Calculated properties

thermal atomic layer deposition of Ir by sequential exposure of Ir(211) to (η⁵-C₅H₅)Ir(η⁴-C₄H₆) and O3, doses: 10 Pa for 2 s then 100 Pa for 10 s, with 5 s purges / a mean-field microkinetic model on rev-vdW-DF2 (worse than guessing on published processes) (remark: this model missed its lab check; every site acts as a step edge in the model; the precursor already loosens a ligand as it lands; the model has no sink for the precursor's carbon, so any that stays limits growth; crowding rests on a rough rule; saturation is unsure, as dense layers rebuild the surface; rests on which adsorbates are assumed to crowd each other; the precursor may go on decomposing, so the real window may end far lower; the film may be impure; by-products leave only because the model's crowding weakens their binding) / low-temperature edge of the ALD window for temperatures scanned from 50 to 400 °C: 275 °C